First-principles data

Ba3Au3Ga in C2/m by r2SCAN (remark: metallic, and in good metals electrons carry most of the heat) => bulk over shear modulus 2.77, longitudinal sound speed 2.40 km/s, transverse sound speed 1.18 km/s, mean sound speed 1.33 km/s, Debye temperature 126 K, minimum lattice thermal conductivity 0.27 W/(m K)
Rh2SeSCl2 in Cm by r2SCAN+SOC => valence spin splitting 15 meV, conduction spin splitting 1 meV, conduction spin splitting coefficient α 0.12 eV Å
Ag13Ga2 in P-1 by r2SCAN => mean Bader charge (Ag) -0.04 e, mean Bader charge (Ga) 0.25 e
tetragonal SrEu$_{2}$SbBr$_{3}$ in P4/mmm, #123 by r2SCAN+rVV10 => sunlight absorbed by an opaque piece 82 %, daylight through a 10 nm film 71 %, width of hyperbolic range 0.00 eV, mean interband ε2 from 800 to 2500 nm 2.1
Ti3MoGa in C2/m by r2SCAN => nearest neighbours (Ti–Mo) 2.62 Å, nearest neighbours (Ti–Ga) 2.73 Å
LiPdAlF6 in P-31c by r2SCAN shifted to the HSE06 gap => refractive index at 589 nm (across c) 1.54, refractive index at 589 nm (along c) 1.55
tetragonal ThIrIn$_{5}$ in P4/mmm, #123 by r2SCAN => interband ε2 (3 eV) 14, interband ε2 (5 eV) 8.9
orthorhombic IrCu$_{4}$Zn in Cmmm, #65 by r2SCAN => energy of formation -0.04 eV/atom
monoclinic Cs$_{2}$AcBiSe$_{4}$ in P2/m, #10 by r2SCAN shifted to the HSE06 gap+SOC => refractive index at 589 nm (nearly perpendicular to the ab plane) 2.86, refractive index at 589 nm (at 8° from a) 3.14, refractive index at 589 nm (along b) 3.45
tetragonal CaNi$_{2}$Zn$_{2}$ in I4/mmm, #139 by r2SCAN => absorption of a small sphere in water (400 to 700 nm) 23 μm²/μm³, absorption of a small sphere in water (700 to 1350 nm) 4.3 μm²/μm³
orthorhombic MnCoAs in Pnma, #62 by r2SCAN => states at the Fermi level 0.26 per eV per atom
C12H12CrO6 in R3c by r2SCAN+rVV10 => mean Bader basin volume (Cr) 9.1 Å³, mean Bader basin volume (H) 6.0 Å³, mean Bader basin volume (C) 9.3 Å³, mean Bader basin volume (O) 16.6 Å³
hexagonal Mg$_{6}$PdGa$_{2}$ in P$\bar{6}$2m, #189 by r2SCAN => energy of formation -0.29 eV/atom
cubic Cr$_{3}$Al in Fm$\bar{3}$m, #225 by r2SCAN+SOC => spin magnetisation 0.65 T
trigonal CaSn$_{2}$Se$_{3}$ in P$\bar{3}$m1, #164 by r2SCAN+rVV10 => distance to the next valence band 1.79 eV
hexagonal CrNb$_{3}$Te$_{6}$ in P6$_{3}$22, #182 by r2SCAN+rVV10 => sizes of spin moments (with spin-orbit coupling, Cr) 3.34 μB, net spin moment (with spin-orbit coupling) 3.09 μB per formula unit
trigonal Ag$_{2}$Au$_{9}$Zn$_{4}$ in P$\bar{3}$m1, #164 by r2SCAN => reflectance (450 nm) 72 %, reflectance (550 nm) 84 %, reflectance (633 nm) 84 %, reflectance (650 nm) 84 %
tetragonal VNi$_{2}$Al$_{3}$ in P4/mmm, #123 by r2SCAN => energy of formation -0.55 eV/atom
orthorhombic BaAgF$_{4}$ in Cmcm, #63 by r2SCAN (remark: metallic, and in good metals electrons carry most of the heat) => bulk over shear modulus 3.05, longitudinal sound speed 3.21 km/s, transverse sound speed 1.53 km/s, mean sound speed 1.72 km/s, Debye temperature 200 K, minimum lattice thermal conductivity 0.53 W/(m K)
rhombohedral RbBiF$_{6}$ in R$\bar{3}$, #148 by r2SCAN => hole mass (in the ab plane) 14 m_e, hole mass (along c) 33 m_e
rhombohedral CaTa$_{4}$Se$_{8}$ in R$\bar{3}$m, #166 by r2SCAN => energy of formation -1.02 eV/atom
monoclinic Y$_{2}$Sc$_{2}$Rh in C2/c, #15 by r2SCAN => states at the Fermi level 0.96 per eV per atom
orthorhombic YMnInS$_{3}$ in Pnma, #62 by r2SCAN+rVV10 => field gradient Vzz (Y) 2.01 ×10²¹ V/m², field gradient's asymmetry (Y) 0.35, field gradient Vzz (Mn) -4.15 ×10²¹ V/m², field gradient's asymmetry (Mn) 0.79, quadrupole coupling size (Mn) 33.1 MHz, highest NQR line (Mn) 9.06 MHz
orthorhombic Ra$_{2}$NpS$_{4}$ in Pbam, #55 by r2SCAN+rVV10 => energy above hull 48 meV/atom, cohesive energy 5.06 eV/atom, density 6.27 g/cm³, formation energy with spin-orbit coupling -2.140 eV/atom